DFT-r2SCAN run on tetragonal HfNi3Pt4 [I4/mmm] finished: Fermi-level density of states = 0.93 per eV per atom
r2SCAN+U run on monoclinic CdMoO2(PO4) [P2_1/c] finished: 46 component of the elastic stiffness tensor in Voigt notation = 2.4 GPa